Simulation summary

## a free-standing (100) film of 8 cation layers cut from tetragonal (P42/nmc) HfO2, indexed on a 3.6 × 3.6 × 5.2 Å cell, with 1 HF taken up on each face per 37 Å² cell
PBEsol on r²SCAN+rVV10 geometries results
remark: not checked against measurements; it may have no barrier to the lower form; sensitive to the arrangement of H; only metastable
magnitude of the difference between its faces' vacuum levels: 0.01 eV

## isolated slab with 6 metal-atom layers built from bulk P21/c Hf0.5Zr0.5O2 in the (100) orientation, alternating Hf and Zr planes, 1 NH3 adsorbed per 27 Å² cell on each surface
r²SCAN+rVV10 results
remark: not checked against measurements; sensitive to the arrangement of H
magnitude of the difference between its faces' vacuum levels: 0.00 eV
change in ionisation energy from the bare film (from the bulk band edge, mean of both faces): -2.01 eV

## a free-standing (110) film of 6 cation layers cut from tetragonal (P42/nmc) ZrO2, indexed on a 3.6 × 3.6 × 5.2 Å cell, with 2 × (O replaced by NH) on each face per 26 Å² cell
HSE06 on r²SCAN+rVV10 geometries results
remark: not checked against measurements; it may have no barrier to the lower form; sensitive to the arrangement of H; only metastable
magnitude of the difference between its faces' vacuum levels: 0.01 eV
change in ionisation energy from the bare film (from the bulk band edge, mean of both faces): -2.01 eV